DFT results

| Formula | Symmetry | Theory | Result |
|---|---|---|---|
| Pd2Zn3Al2 | #12 | DFT-r2SCAN | real part of the dielectric function at 633 nm -5.9; imaginary dielectric function ε2(633 nm) 22 |
| Mg2Rh4GaSi | P4/mmm | DFT-r2SCAN | imaginary part of the interband dielectric function at 0.5 eV 14; imaginary part of the interband dielectric function at 0.75 eV 17; imaginary part of the interband dielectric function at 1 eV 20; imaginary part of the interband dielectric function at 1.25 eV 24; imaginary part of the interband dielectric function at 1.5 eV 23; imaginary part of the interband dielectric function at 2 eV 18 |